Computed values

Mg₂Co (P6₂22) | EAM (force field) (remark: doubtful: it relaxed to a cell whose proportions differ from the given one's by over 8%) | bulk modulus: 66 GPa
wurtzite GaAs(112̄0), 6.0 Å thick layer | DFT-HSE06 | theoretical band gap: 1.48 eV [experiment: bulk GaAs (F-43m): band gap 1.35 eV (direct)]
Nb2CP (P63/mmc), neutral Nb vacancy, 32-atom cell, from the pure elements | optB88-vdW (remark: doubtful: it includes the strain energy of another functional's geometry) | formation energy: 3.38 eV
NbMoSe₄ (P6̄m2), vanadium incorporated on the Mo sublattice, 1 out of 4 | SevenNet-l3i5 (machine-learned potential) (remark: doubtful: it includes the strain energy of another functional's geometry) | substitution energy: -0.21 eV
A15 Nb₃Ir, neutral missing Ir atom, 32 atoms/cell | BLYP | density of states within about 0.4 eV of the Fermi level: 0.909 states/eV per atom
W7Mo (P-4m2) | DFT-PBEsol | lattice constant a: 5.035 Å | lattice constant c: 5.015 Å | density: 18.06 g/cm³ | mean distance to the nearest neighbour: 2.586 Å | mean distance from Mo to its 14 nearest neighbours: 2.923 Å
Al₂GaAs₃(100) (I4̄m2), 6.0 Å thick layer | DFT-PBEsol | surface energy: 0.82 J/m2
MoTaS₄ (P6̄m2) | PBE+rVV10L | density of states within about 0.4 eV of the Fermi level: 0.331 states/eV per atom
H₄MgMnO₄, sheet | DFT-PBEsol (remark: not the ground state) | electron affinity: 1.41 eV
antifluorite Na₂S(110) (Fm3̄m), 9.3 Å thick layer | DFT-PBEsol (remark: doubtful: it includes the strain energy of another functional's geometry) | surface energy: 0.41 J/m2
Pt₂Pd₄Si₃ (Amm2) | DFT-PBE (remark: doubtful: it includes the strain energy of another functional's geometry) | formation energy: -0.68 eV/atom
zinc-blende GaSb(110), 13.0 Å thick layer | DFT-PBEsol | theoretical smallest direct gap: 0.706 eV [experiment: bulk GaSb (cubic, F-43m): band gap 0.72 eV (300 K)]
NiSi(100) (Pmmn), 10.4 Å thick layer | WC (remark: doubtful: it includes the strain energy of another functional's geometry) | surface energy: 1.72 J/m2
ordered Ge₀.₂₅Si₀.₇₅ (P3m1), neutral missing Si atom (site 9 of 9), Si-rich limit, 36-atom supercell | PET-OMat-S (machine-learned potential) | formation energy: 2.70 eV
NaTiWO₄ (P3m1), sheet, thickness of 2 layers | DFT (LDA) | magnetic moment: 0.09 μB/atom
MgCdS2 (P4/mmm), (110) surface, 15.9 Å film | DFT-r2SCAN | theoretical band gap: 0.79 eV